[HSE06] SrSnTa2O7 [Ima2]: computed band gap = 1.5 eV
[r2SCAN+rVV10] PtInS4 [P3]: computed band gap = 0.0 eV
[r2SCAN+rVV10] zinc tin antimonide [P2/m]: computed band gap = 0.0 eV [lab value: ZnSnSb2 (phase not stated): band gap = 0.4 eV (298 K)]
[HSE06] Be7C2N2 [P-4m2]: computed band gap = 2.8 eV
[r2SCANh] Ca2AlVO6 [Cc]: computed band gap = 2.6 eV
[r2SCAN] ScGeNbO6 [Pnc2]: computed band gap = 3.1 eV
[GW (G₀W₀@HSE06)] Pt8ReO4(PO4)(SO4)6 [P2]: computed band gap = 2.8 eV
[SCAN] Sr2LaTaO6 [P21]: computed band gap = 4.6 eV
[HSE06] K2TlBi2F10 [P21/c]: computed band gap = 2.6 eV
[HSE06] AlSiAsTe [F-43m]: computed band gap = 2.4 eV
[r2SCAN] PtAlNbO6 [P42nm]: computed band gap = 1.2 eV
[G0W0 with spin-orbit coupling] AsSe2 [C2]: computed band gap = 1.7 eV
[HSE06] Mg3Te2Se [Cc]: computed band gap = 3.2 eV
[r2SCAN] LiCa2CuSeS2 [R3m]: computed band gap = 2.1 eV
[r2SCAN] Ca2CoFe2N3 [Pccn]: computed band gap = 0.4 eV
[r2SCAN] ZrTi2Fe2Rh3Sn3 [Imm2]: computed band gap = 0.0 eV
[r2SCAN] YPt7Al4 [Immm], nonmagnetic calculation: computed band gap = 0.0 eV
[HSE06] Ag4CdFe2SnO8 [C2/m]: computed band gap = 1.8 eV
[r2SCAN] Cr8Ga4CN3 [P63/mmc]: computed band gap = 0.0 eV
[r2SCAN+rVV10] Mn7As3 [C2/m]: computed band gap = 0.0 eV
[r2SCAN] Y6Co13Cu5 [P-3m1]: computed band gap = 0.0 eV
[HSE06] CaTcO3 [Pnma]: computed band gap = 2.6 eV
[r2SCAN+rVV10] TiP3N6 [P21]: computed band gap = 0.3 eV
[r2SCAN+U] Ba3LaMo3O12 [P-1]: computed band gap = 1.2 eV